First-principles data

[RPBE] Fe₈Co(110) (space group I4/mmm): ΔE_H (RPBE) = -0.57 eV, ΔE_Cl (RPBE) = -1.43 eV, difference in energy of adsorption (H minus Cl) at the GGA-RPBE level = 0.86 eV
[RPBE] Zr₃Mn₄Ge₄(121) (space group Immm): ΔE_H (RPBE) = -0.79 eV, ΔE_S (RPBE) = -2.54 eV, difference in energy of adsorption (H minus S) at the GGA-RPBE level = 1.74 eV
[RPBE] Bi₂S₃(0001) (space group R3̄m): ΔE_H (RPBE) = 1.04 eV
[RPBE] BiNiO4 (space group I41md), (100) surface (remark: relaxed again to a volume 8% larger than its try's): ΔE_H (RPBE) = -1.96 eV, adsorption energy of CH₃ calculated with the RPBE functional = -0.63 eV, E_ads(H) − E_ads(CH₃) (RPBE) = -1.33 eV
[RPBE] Rh₂Ga₅(201̄) (space group C2/c): ΔE_H (RPBE) = -0.021 eV, adsorption energy of CO calculated with the RPBE functional = -1.27 eV, E_ads(H) − E_ads(CO) (RPBE) = 1.25 eV
[RPBE] Sr₄Mg₃Al₅(0001) (space group P6₃/mmc): ΔE_H (RPBE) = -0.18 eV
[RPBE] CuGe₂As₃ (space group Cc) (remark: relaxed again to a volume 9% larger than its try's): ΔE_H (RPBE) = -0.42 eV
[RPBE] V₂FeB₂(001) (space group P4/mbm), slab: large: ΔE_H (RPBE) = -0.92 eV, ΔE_S (RPBE) = -3.48 eV, difference in energy of adsorption (H minus S) at the GGA-RPBE level = 2.57 eV
[RPBE] hexagonal PdTe(101̄0): ΔE_H (RPBE) = 0.25 eV, adsorption energy of OOH calculated with the RPBE functional = 4.264 eV, E_ads(H) − E_ads(OOH) (RPBE) = -4.02 eV
[RPBE] Nb₃Te₄(101̄0) (space group P6₃/m), slab: large: ΔE_H (RPBE) = -0.87 eV, ΔE_N (RPBE) = -1.67 eV, difference in energy of adsorption (H minus N) at the GGA-RPBE level = 0.79 eV
[RPBE] SnAs₃(0001) (space group R3̄m): ΔE_H (RPBE) = 0.493 eV, adsorption energy of CO calculated with the RPBE functional = -0.01 eV, E_ads(H) − E_ads(CO) (RPBE) = 0.50 eV
[RPBE] Nd₇Ni₅In₆Ge₃(101̄0) (space group P6̄): ΔE_H (RPBE) = -0.33 eV, adsorption energy of OH calculated with the RPBE functional = -1.42 eV, E_ads(H) − E_ads(OH) (RPBE) = 1.09 eV
[RPBE] ScSbTe₃(001) (space group Pnma): ΔE_H (RPBE) = 1.33 eV
[RPBE] Li3Cu8 (space group P-1) (remark: relaxed again to a volume 9% larger than its try's): ΔE_H (RPBE) = -0.33 eV
[RPBE] Fe₅Co₄(110) (space group I4/mmm): ΔE_H (RPBE) = -0.46 eV, ΔE_S (RPBE) = -2.02 eV, difference in energy of adsorption (H minus S) at the GGA-RPBE level = 1.56 eV
[RPBE] TbRhSn (space group P-62m), (11-21) surface: ΔE_H (RPBE) = -0.359 eV, adsorption energy of CO calculated with the RPBE functional = -1.49 eV, E_ads(H) − E_ads(CO) (RPBE) = 1.13 eV
[RPBE] CuIn₃Sb₂Te₂(001) (space group P4̄m2): ΔE_H (RPBE) = 1.33 eV
[RPBE] 2H-BaCoO₃(101̄0) (space group P6₃/mmc): ΔE_H (RPBE) = -0.94 eV, adsorption energy of CH₃ calculated with the RPBE functional = 0.64 eV, E_ads(H) − E_ads(CH₃) (RPBE) = -1.58 eV
[RPBE] Hf2ZrN2 (space group R-3m), (01-15) surface: ΔE_H (RPBE) = -1.22 eV
[RPBE] Hf₄GaN₂(130) (space group Cmcm): ΔE_H (RPBE) = -1.15 eV, adsorption energy of OH calculated with the RPBE functional = -1.937 eV, E_ads(H) − E_ads(OH) (RPBE) = 0.79 eV
[RPBE] CaNiGa₆(102) (space group P4/mmm) (remark: relaxed again to a volume 8% larger than its try's): ΔE_H (RPBE) = -0.13 eV, adsorption energy of CO calculated with the RPBE functional = -0.81 eV, E_ads(H) − E_ads(CO) (RPBE) = 0.68 eV
[RPBE] Pd3Te8 (space group R-3), (10-10) surface: ΔE_H (RPBE) = 0.28 eV, adsorption energy of OOH calculated with the RPBE functional = 4.332 eV, E_ads(H) − E_ads(OOH) (RPBE) = -4.05 eV
[RPBE] V₂O(PO₄) (space group I4₁/amd), (001)-oriented surface: ΔE_H (RPBE) = -0.29 eV
[RPBE] Al₃AsTe₃(010) (space group Cm): ΔE_H (RPBE) = 0.51 eV
[RPBE] PtSi2 (space group Fm-3m), (111) surface: ΔE_H (RPBE) = -0.26 eV, adsorption energy of CO calculated with the RPBE functional = -0.13 eV, E_ads(H) − E_ads(CO) (RPBE) = -0.13 eV
[RPBE] scheelite-type ZrGeO₄(001): ΔE_H (RPBE) = 0.56 eV
[RPBE] ZrCuSn(101) (space group Pnma): ΔE_H (RPBE) = -0.76 eV
[RPBE] Ba3CuZn3 (space group Imm2), (001) surface (remark: relaxed again to a volume 11% larger than its try's): ΔE_H (RPBE) = -0.20 eV
[RPBE] ScNiB₂(101) (space group Pnma), slab: large: ΔE_H (RPBE) = -0.97 eV, ΔE_S (RPBE) = -2.079 eV, difference in energy of adsorption (H minus S) at the GGA-RPBE level = 1.10 eV
[RPBE] Pd₃S₈(101̄1) (space group R3̄): ΔE_H (RPBE) = -0.10 eV
[RPBE] Y₂Ge₅(112) (space group Pmmn): ΔE_H (RPBE) = -0.01 eV
[RPBE] Co₃Ni₅(012) (space group P2/m): ΔE_H (RPBE) = -0.40 eV